| compound | space group | case | method | remark | result |
|---|---|---|---|---|---|
| PtAg<sub>3</sub> | No. 194 | relaxed from Cmcm | PET-OMAD-S (machine-learned potential) | - | lowest optical phonon at the zone centre (negative if imaginary) -75.53 cm⁻¹ |
| Ti<sub>5</sub>IrGa<sub>2</sub> | No. 139 | - | MACE-MPA-0 (machine-learned potential) | - | lowest optical phonon at the zone centre (negative if imaginary) 82.07 cm⁻¹ |
| Mn<sub>8</sub>C | No. 225 | - | DFT (r2SCAN) | doubtful | lowest optical phonon at the zone centre (negative if imaginary) 116.7 cm⁻¹ |
| Rb2Pt3S4 | Fmmm | -3% biaxial strain in the (001) plane, other dimensions held | DFT (PBEsol) | - | lowest optical phonon at the zone centre (negative if imaginary) 61.02 cm⁻¹; mean electronic relative permittivity 6.723; long-wavelength refractive index (mean over directions) 2.593 |
| Nb<sub>3</sub>W<sub>3</sub>Mo<sub>2</sub> | No. 35 | - | MACE-MPA-0 (machine-learned potential) | - | lowest optical phonon at the zone centre (negative if imaginary) 38.75 cm⁻¹ |
| TaNbAs2 | Imm2 | +2.4% biaxial strain in the (001) plane | DFT (r2SCAN) | - | lowest optical phonon at the zone centre (negative if imaginary) 126.0 cm⁻¹ |
| LuRhH<sub>6</sub> | No. 166 | - | PET-OMat-S (machine-learned potential) | - | lowest optical phonon at the zone centre (negative if imaginary) -49.51 cm⁻¹ |
| TiNi<sub>2</sub>In | No. 123 | - | DFT (r2SCAN) | - | lowest optical phonon at the zone centre (negative if imaginary) 109.0 cm⁻¹ |
| Rb2KCu3Bi2 | R-3m | - | MACE-MPA-0 (machine-learned potential) | - | lowest optical phonon at the zone centre (negative if imaginary) -68.88 cm⁻¹ |
| MgTaRu2 | P4/mmm | - | SevenNet-0 (machine-learned potential) | - | lowest optical phonon at the zone centre (negative if imaginary) 77.32 cm⁻¹ |
| Pt<sub>2</sub>Se<sub>3</sub> | No. 166 | - | rVV10 | - | lowest optical phonon at the zone centre (negative if imaginary) 56.96 cm⁻¹ |
| LiNbRhTl | F-43m | - | vdW-DF-C09 | - | lowest optical phonon at the zone centre (negative if imaginary) 155.7 cm⁻¹ |
| CSi<sub>7</sub> | No. 121 | - | DFT (PBEsol) | - | lowest optical phonon at the zone centre (negative if imaginary) 156.6 cm⁻¹ |
| RbPb<sub>2</sub>F<sub>5</sub> | No. 139 | - | rev-vdW-DF2 | - | lowest optical phonon at the zone centre (negative if imaginary) 49.48 cm⁻¹ |
| TaFe2B4 | Immm | - | PET-OMat-S (machine-learned potential) | - | lowest optical phonon at the zone centre (negative if imaginary) 173.0 cm⁻¹ |
| Cu<sub>2</sub>MgGeSe<sub>4</sub> | No. 82 | - | PET-OMAD-S (machine-learned potential) | - | lowest optical phonon at the zone centre (negative if imaginary) 59.60 cm⁻¹ |
| Ti4FeAl5 | P4/mmm | - | PET-OMat-S (machine-learned potential) | - | lowest optical phonon at the zone centre (negative if imaginary) 86.15 cm⁻¹ |
| Fe<sub>5</sub>Ga<sub>2</sub>Ge | No. 139 | - | MACE-MPA-0 (machine-learned potential) | - | lowest optical phonon at the zone centre (negative if imaginary) 93.56 cm⁻¹ |
| CaGeSeO<sub>6</sub> | No. 149 | - | DFT (PBEsol) | - | lowest optical phonon at the zone centre (negative if imaginary) 184.0 cm⁻¹; mean electronic relative permittivity 3.690; long-wavelength refractive index (mean over directions) 1.921; birefringence (extraordinary less ordinary index) -0.199 |
| Au<sub>2</sub>Bi<sub>2</sub>O<sub>2</sub>SSe | No. 99 | - | rev-vdW-DF2 | - | lowest optical phonon at the zone centre (negative if imaginary) -111.0 cm⁻¹ |
| LaTlSeTe | R3m | - | AM05 | - | lowest optical phonon at the zone centre (negative if imaginary) 45.50 cm⁻¹ |
| FeNi<sub>5</sub> | No. 65 | - | MEAM (force field) | - | lowest optical phonon at the zone centre (negative if imaginary) 170.3 cm⁻¹ |
| BaMg2Si2O7 | C2/c | +2% uniaxial strain along [100], other dimensions held | DFT (PBEsol) | - | lowest optical phonon at the zone centre (negative if imaginary) 54.87 cm⁻¹; mean electronic relative permittivity 2.919; long-wavelength refractive index (mean over directions) 1.708 |
| TaFeAs | P-62m | - | DFT (r2SCAN) | doubtful: it relaxed to a cell whose proportions differ from the given one's by over 8% | lowest optical phonon at the zone centre (negative if imaginary) 69.36 cm⁻¹ |